According to r2SCAN on r2SCAN+rVV10 geometries, an N atom (in a molecule with no bond to the surface; bonded to H and 2 C) of intact adsorbed imidazole on silicon (100) surface (2×1) whose dimers each carry one hydrogen atom and one OH group, with all the groups on the same side of the row (θ = 0.85 nm⁻²) (remark: the surface is metastable, as it has a lower form) has a Bader atomic charge q(N) in the electronic ground state of -1.38 e, a Bader charge of N with the core hole (hole charge included) of -1.29 e and an increase in the adsorbate's Bader electron population with the core hole (an overestimate of the charge transfer) of 0.10. At the PBE0-D3(BJ)//ωB97X-D3(BJ) level, the gas-phase dissociation TePhCl → TePh + Cl (remark: not checked against measurements) shows a 0 K bond dissociation energy of 2.58 eV. According to HSE, a nearest-neighbor Y_Al–Y_Al pair in alpha-alumina (charge +2, spin 1, about C1 symmetry, nucleus: O with 4 Al at 1.88 to 2.02 Å, 2.46 Å from the atom with the most spin) has a principal component of A(¹⁷O) with the smallest absolute value of 1.86 MHz, a ¹⁷O principal hyperfine coupling constant (middle by magnitude) of 2.01 MHz, a principal component of A(¹⁷O) with the largest absolute value of -25.9 MHz and a core correction A_1c to the ¹⁷O Fermi-contact hyperfine coupling of 7.70 MHz. According to r2SCAN+rVV10 on rescaled r2SCAN geometries, the point defect B_i in cubic WN (tungsten mononitride) (Pm-3m) (most favorable B site, 6-fold coordinated by W, μ_B = μ(α-rhombohedral B)) (remark: not checked against measurements) has a dissolution energy neglecting zero-point vibrations of -0.29 eV.